* clean vicinal Si(001)-2×1 with rebonded SB steps, reaction Si3H8(g) → SiH(SiH3)2* + H* (dissociative adsorption) at two neighbouring rebonded atoms at a step's foot (bare Si and bare Si), A = 4.73 nm² per surface cell: transition-state theory on r²SCAN+rVV10 (remark: this method missed its lab check on barriers; other bonds change too; the steps were kept buckled, though a level form with spins is lower in some methods) log10 k (s⁻¹) for barrier crossing from the adsorbed state, 1000 °C 12.2
* (101) surface of α-cristobalite SiO2 at a coverage of 4.9 NH2 nm⁻², reaction N-H* + SiCl4 → N-SiCl3* + HCl (first ligand exchange), in-plane supercell area of 1.63 nm²: transition-state theory on HSE06-D3(BJ)//r²SCAN+rVV10 (remark: r2SCAN+rVV10 missed its lab check on barriers; the surface is metastable, as it has a lower form) log10 k for the surface reaction of the adsorbed reactant (k in s⁻¹, 300 °C) 10.7, log10 k for the surface reaction of the adsorbed reactant (k in s⁻¹, 400 °C) 11.0
* clean Ru(0001), reaction C5H5* + H* → CpH (ligand's removal by adsorbed hydrogen; following CpH → C5H5* + H*), A = 1.01 nm² per surface cell: transition-state theory on RPBE//r²SCAN+rVV10 (remark: not checked against measurements; the products lie above the transition state) log k (base 10, s⁻¹), 100 °C 2.6, log k (base 10, s⁻¹), 200 °C 4.8, log k (base 10, s⁻¹), 300 °C 6.3, log k (base 10, s⁻¹), 400 °C 7.3
* clean Si(001)-2×1, strained by −1.5% in its plane, reaction Ge (second layer) + Si (top layer) → Ge (top layer) + Si (second layer) (direct exchange between the top two layers; the two bonded atoms swap places directly, with no adatom or vacancy to help), 2.29 nm² cell: transition-state theory on HSE06-D3(BJ)//r²SCAN+rVV10 (remark: not checked against measurements; a bare dimer is flat rather than buckled in some state; its electronic state is in doubt) log k (base 10, s⁻¹), 400 °C 1.6, log k (base 10, s⁻¹), 600 °C 4.3, log k (base 10, s⁻¹), 800 °C 6.0, log k (base 10, s⁻¹), 1000 °C 7.2
* otherwise hydrogen-covered (000-1) face of 4H-SiC with bilayer steps, reaction CH3* + H* → CH2* + H2(g) (elimination from an adsorbed fragment; the group's H leaves with the other site's H, and its C atom bonds to that site) at two neighbouring atoms of a step's edge (Si-CH3 and Si-H), A = 2.62 nm² per surface cell: transition-state theory on RPBE//r²SCAN+rVV10 (remark: not checked against measurements) log k (base 10, s⁻¹), 1100 °C 0.5, log k (base 10, s⁻¹), 1350 °C 2.6, log k (base 10, s⁻¹), 1600 °C 4.1
* clean W(110), reaction HfCl4 → HfCl3* + Cl* (dissociative adsorption), A = 1.13 nm² per surface cell: transition-state theory on rev-vdW-DF2//r²SCAN+rVV10 (remark: r2SCAN+rVV10 missed its lab check on barriers; a lower path may exist) log10 k (s⁻¹) for barrier crossing from the adsorbed state, 100 °C 11.0, log10 k (s⁻¹) for barrier crossing from the adsorbed state, 200 °C 11.3, log10 k (s⁻¹) for barrier crossing from the adsorbed state, 300 °C 11.5, log10 k (s⁻¹) for barrier crossing from the adsorbed state, 400 °C 11.6
* bare α-Al2O3(0001), etch step SF4(g) → F (on 1 Al) + SF3 (near the surface, with no covalent bond to it), where the SF3 is held as a cation (SF4 breaking its S-F bond), 1.37 nm² cell: transition-state theory on rev-vdW-DF2//r²SCAN+rVV10 (remark: not checked against measurements) log₁₀ k at 25 °C (barrier crossing from the start of the path, k in s⁻¹) 10.3, log₁₀ k at 250 °C (barrier crossing from the start of the path, k in s⁻¹) 11.5, log₁₀ k at 600 °C (barrier crossing from the start of the path, k in s⁻¹) 12.1
* clean Ir(111), reaction MoO2Cl2 → MoOCl2* + O* (dissociative adsorption), A = 1.02 nm² per surface cell: transition-state theory on r²SCAN+rVV10 (remark: this method missed its lab check on barriers; a lower path may exist) log10 k (s⁻¹) for barrier crossing from the adsorbed state, 100 °C 9.9, log10 k (s⁻¹) for barrier crossing from the adsorbed state, 200 °C 10.6, log10 k (s⁻¹) for barrier crossing from the adsorbed state, 300 °C 11.0, log10 k (s⁻¹) for barrier crossing from the adsorbed state, 400 °C 11.3
* amorphous Si3N4 with 4.3 NH2 and 4.3 NH per nm², etch step (*N)3Si(NH2) + HF(g) + HF(g) → (*N)2SiF(NH2) + *NH + HF(g) (HF breaking the Si-N back bond, with a second HF as the proton's relay), Si site with initial Si–N bond lengths of 1.73, 1.73, 1.79 and 1.79 Å, cell area 1.16 nm²: transition-state theory on ωB97M-V//r²SCAN+rVV10 (remark: r2SCAN+rVV10 missed its lab check on barriers; a higher saddle may lie on the way; its edge-sharing tetrahedra may be unusually reactive; one patch of a glass that a learned potential made; one site of one small amorphous model; the saddle may be that of another motion; the surface is metastable, as it has a lower form) log10 k (k in s⁻¹) at 25 °C, starting from the adsorbed state 0.1, log10 k (k in s⁻¹) at 250 °C, starting from the adsorbed state 5.4, log10 k (k in s⁻¹) at 600 °C, starting from the adsorbed state 8.3
* AlN(10-10) fully covered by NH2 on the top Al sites and H on the top N sites, one per site, reaction N-H* + ZrCp(NMe2)3 → N-Zr(C5H5)(NMe2)2* + HNMe2 (first ligand exchange), A = 0.93 nm² per surface cell: transition-state theory on r²SCAN+rVV10 (remark: this method missed its lab check on barriers) log10 k (s⁻¹) for barrier crossing from the adsorbed state, 100 °C 1.0, log10 k (s⁻¹) for barrier crossing from the adsorbed state, 200 °C 3.4, log10 k (s⁻¹) for barrier crossing from the adsorbed state, 300 °C 4.9, log10 k (s⁻¹) for barrier crossing from the adsorbed state, 400 °C 6.0
* H-covered Ge(001)-2×1, strained by −1.5% in its plane, reaction H* + H* → H2(g) (recombinative desorption; both atoms leave one Ge atom) with both atoms from the first of two neighbouring top atoms that aren't dimerised (GeH-H and GeH-H), 2.48 nm² cell: transition-state theory on rev-vdW-DF2//r²SCAN+rVV10 (remark: r2SCAN+rVV10 missed its lab check on barriers) log k (base 10, s⁻¹), 300 °C 1.2, log k (base 10, s⁻¹), 400 °C 3.1, log k (base 10, s⁻¹), 500 °C 4.4
* clean Si(001)-2×1, reaction AsH3(g) → AsH2* + H* (dissociative adsorption; AsH2 goes to the Si atom and H to the P atom) at the two atoms of one dimer (bare Si and bare P), 2.36 nm² cell: transition-state theory on rev-vdW-DF2//r²SCAN+rVV10 (remark: r2SCAN+rVV10 missed its lab check on barriers; the adsorbed state is at another site) log10 k (s⁻¹) for barrier crossing from the adsorbed state, 400 °C 7.2, log10 k (s⁻¹) for barrier crossing from the adsorbed state, 600 °C 8.6, log10 k (s⁻¹) for barrier crossing from the adsorbed state, 800 °C 9.4, log10 k (s⁻¹) for barrier crossing from the adsorbed state, 1000 °C 10.0